Simulation summary

formula  symmetry  case  theory  remark  result
Sn2GeSi  Pmm2  -1.5% uniaxial strain along [100]  GFN1-xTB (tight binding)  -  energy relative to the unstrained structure 1.303 meV/atom; σ (uniaxial, tension positive) -0.829 GPa
rhombohedral CsGeCl3  R3m  biaxially strained by +0.75% in the (0001) plane  PBE  -  energy relative to the unstrained structure 0.086 meV/atom; average in-plane stress (σxx + σyy)/2 (tensile > 0) 0.112 GPa
SnSi5  P3m1  biaxially strained by -1.2% in the (0001) plane  PBEsol  -  energy relative to the unstrained structure 3.365 meV/atom; average in-plane stress (σxx + σyy)/2 (tensile > 0) -2.112 GPa
SiO2  P6222  +1.5% uniaxial strain along [1-100], other dimensions held  PBE  -  energy relative to the unstrained structure 1.832 meV/atom; σ (uniaxial, tension positive) 2.934 GPa
In2GaP3  P3m1  biaxially strained by +2% in the (0001) plane  MACE-MPA-0 (machine-learned potential)  -  energy relative to the unstrained structure 8.063 meV/atom; average in-plane stress (σxx + σyy)/2 (tensile > 0) 2.534 GPa
LiIrAu  Imma  under uniaxial strain of -1.2% in the [100] direction  PET-OMat-S (machine-learned potential)  -  energy relative to the unstrained structure 2.293 meV/atom; σ (uniaxial, tension positive) -3.525 GPa
SiGe5N8  Pm  -1.5% biaxial strain in the (001) plane  PET-OMat-S (machine-learned potential)  -  energy relative to the unstrained structure 6.432 meV/atom; average in-plane stress (σxx + σyy)/2 (tensile > 0) -5.585 GPa
Ba3HfSn2O9  P4/mmm  biaxially strained by -2% in the (001) plane  optB88-vdW  -  energy relative to the unstrained structure 11.60 meV/atom; average in-plane stress (σxx + σyy)/2 (tensile > 0) -6.556 GPa
ordered AuCl0.5Br0.5  I4_1md  biaxially strained by -3.6% in the (001) plane  PBE  -  energy relative to the unstrained structure 4.395 meV/atom; average in-plane stress (σxx + σyy)/2 (tensile > 0) -0.605 GPa
rutile GeO2  -  +1.5% (001) biaxial strain, out-of-plane dimension fixed  rigid-ion Morse (force field)  -  energy relative to the unstrained structure 7.652 meV/atom; average in-plane stress (σxx + σyy)/2 (tensile > 0) 8.271 GPa
ordered Hf0.25Zr0.75N  R-3m  under uniaxial strain of -2.25% in the [0001] direction  PBEsol  doubtful  energy relative to the unstrained structure 6.508 meV/atom
SrPbGeO4  P2_12_12_1  biaxially strained by +1.5% in the (010) plane  PBE  -  energy relative to the unstrained structure 2.494 meV/atom; average in-plane stress (σxx + σyy)/2 (tensile > 0) 1.828 GPa
Mg5Zn2O7  C2/m  uniaxial [010] strain of +4.5%, laterally clamped  rigid-ion Morse (force field)  -  energy relative to the unstrained structure 14.44 meV/atom; σ (uniaxial, tension positive) 9.852 GPa
InGa4YN6  P3m1  biaxially strained by -1.5% in the (0001) plane  PET-OMat-S (machine-learned potential)  -  energy relative to the unstrained structure 5.334 meV/atom; average in-plane stress (σxx + σyy)/2 (tensile > 0) -4.296 GPa
B3N2P  Imm2  -1.6% uniaxial strain along [100]  r2SCAN  -  energy relative to the unstrained structure 3.785 meV/atom; σ (uniaxial, tension positive) -9.511 GPa
FeCrSiGe  P2_1  biaxially strained by -0.5% in the (100) plane  MACE-MPA-0 (machine-learned potential)  -  energy relative to the unstrained structure 0.516 meV/atom; average in-plane stress (σxx + σyy)/2 (tensile > 0) -1.355 GPa